Within HSE06 on r²SCAN geometries, an O atom (bonded to 2 Ga and 1 Zn; 3.65 Å from the defect) at an O vacancy holding two H (charge +2; as one H on metal and a hydroxyl; the missing O was bonded to 1 Ga and 2 Zn; nearest metals Ga at 1.8 Å, Zn at 2.5 Å, Zn at 2.8 Å, In at 3.1 Å and Ga at 3.7 Å) in a-InGaZnO₄ at a low density of 4.75 g/cm³ (remark: such values missed their lab check; a learned potential made the glass) is found to have a C_Q (e²qQ/h) of ¹⁷O of 5.29 MHz. Within scalar-relativistic r²SCAN, an isolated system of one neutral germanium atom and one neutral hafnium atom (lowest electronic state found, spin-unrestricted) is found to have a net number of unpaired electrons at 0.35 Å of 2, a net number of unpaired electrons at 0.4 Å of 0.00, a net number of unpaired electrons at 0.45 Å of 0.00, a net number of unpaired electrons at 0.5 Å of 0.00, a net number of unpaired electrons at 0.6 Å of 2 and a net number of unpaired electrons at 0.7 Å of 2. The reaction SiH4(g) → SiH3* + H* (dissociative adsorption) at two neighbouring top atoms (bare C and bare C) on otherwise H-passivated 4H-SiC(0001̄) (0.98 nm² cell) was studied in transition-state theory on rev-vdW-DF2//r²SCAN+rVV10 (remark: r2SCAN+rVV10 missed its lab check on barriers; a spin crossing wasn't calculated; its electronic state is in doubt), where its log10(rate/s⁻¹) per free site from the gas at 1 Torr, 1100 °C equals 4.2, its log10(rate/s⁻¹) per free site from the gas at 1 Torr, 1350 °C equals 4.2 and its log10(rate/s⁻¹) per free site from the gas at 1 Torr, 1600 °C equals 4.2. Within HSE06+D3(BJ)//r²SCAN+rVV10, a 2-atom cluster of copper on an α-cristobalite SiO₂(101) slab terminated with 4.9 single silanols nm⁻² (unreacted with the surface) (remark: the same calculation in r2SCAN+rVV10 missed its lab check; may include a change of the surface itself) is found to have an energy of the heaped or upright form less the flat-lying form of -0.02 eV. Within rev-vdW-DF2, the reaction Mo((CH3)3CN)2(N(CH3)2)2* → Mo((CH3)3CN)(N(CH3)2)2* + (CH3)3CN* on Mo(110) precovered with 1.7 N(CH3)2 per nm² (1.75 nm² cell) is found to have a Mo-N separation at the saddle point for the dissociating bond of 2.45 Å, an imaginary frequency of the transition state (magnitude, rigid slab) of 112 cm⁻¹, a net charge on the adsorbate at the saddle point (Bader partitioning) of -1.78 e and a zero-point vibrational energy correction to the forward reaction barrier of -0.08 eV. Within optB88-vdW//rev-vdW-DF2, Ru(cymene)(tmm) adsorbed on Ru(0001) precovered with 7.5 O per nm² (1.59 nm² cell, cymene: p-cymene, tmm: trimethylenemethane) (remark: the same calculation in rev-vdW-DF2 missed its lab check on clean surfaces) is found to have an energy of adsorption (negative = exothermic) of -1.73 eV and a change in adsorption energy relative to the clean surface (positive = weaker binding) of 0.01 eV. The Hᵢ–Hᵢ center in monoclinic ZrO₂ (charge -1, spin 1/2, about C1 symmetry, nucleus: Zr with 7 O at 2.04 to 2.31 Å, 4.01 Å from the atom with the most spin) was studied in HSE (remark: hardly checked against measurements for such a metal; this charge is never the stable one; much of the isotropic part may be the PAW potential's error; the isotropic part is numerically unsure by about 3 MHz; the orbital term is left out, and may be large; the isotropic part lacks core polarization), where its smallest-magnitude principal value of the ⁹¹Zr hyperfine tensor equals 4.21 MHz, its A(⁹¹Zr) principal value (middle in magnitude) equals 4.65 MHz and its ⁹¹Zr principal hyperfine coupling constant of largest magnitude equals 6.59 MHz. Within rev-vdW-DF2, the reaction Ni(PF3)* → Ni* + PF3* on Ni-terminated δ-Ni2Si(100) (axes b < a < c) (remark: this method missed its lab check) is found to have an activation energy (E_a) relative to the adsorbed reactant state of 0.66 eV. the solution-phase reaction CH₃C(O)OOH + Ge(OH)₃(GeH₃) → CH₃COOH + Ge(OH)₃(OGeH₃) (solvent: water) (undissociated molecules at 1 mol/L in pure water, no explicit solvent) was studied in PBE0-D3(BJ)/SMD//B3LYP-D4 (remark: checked against only a few measurements), where its change in Gibbs energy on reaction at 25 °C equals -349.6 kJ mol⁻¹. H_i defect in amorphous In-Ga-Zn oxide, cation ratio In:Ga:Zn = 2:2:1 (mean over sites) was studied in HISS (remark: a learned potential made the glass; not checked against measurements), where its lowest single-hop barrier, charge +1, proton hopping to another O equals 0.74 eV. Within PBEsol + Boltzmann transport with a constant relaxation time, MgBaGe [P4/nmm] (r2SCAN structure) (remark: the same calculation in r2SCAN missed its lab check on Hall coefficients for a constant mean free path; the mean Hall coefficient's sign depends on the scattering that is assumed; so anisotropic that a polycrystal's value can lie far from the mean) is found to have an ordinary Hall coefficient for B ∥ a and ω_cτ ≪ 1 at 295 K (R_H < 0 for electrons) of -11.1 ×10⁻¹⁰ m³/C, a R_H (ordinary, B → 0, B ∥ c, T = 295 K, negative if electron-like) of 15.3 ×10⁻¹⁰ m³/C and an ordinary R_H at 295 K (low-field limit, directional average, negative if electron-like) of -2.29 ×10⁻¹⁰ m³/C. Within LAK ΔSCF on r²SCAN geometries, a Hf atom (bonded to 7 O at 2.03 to 2.82 Å; 3.0 Å from the defect's centre; 2.8 Å into the amorphous HfO2 from the electrode's outer plane) at F on N's site (in the electrode's outer plane) in a stack of TiN(001)/amorphous HfO₂/TiN(001) with an excess of 5.2 O atoms nm⁻² (remark: atoms' shifts narrowly missed their lab check; one small model of the interface; the stack has a lower, rebuilt form; includes a wider rearrangement of the stack; atoms move off their sites; a final state screened by an electron from the metal, up to 1 eV under the poorly screened one; the frozen core made Hf's shifts 21% too large in test molecules) is found to have a Hf 4f BE shift vs. the same atom without the defect of 0.00 eV.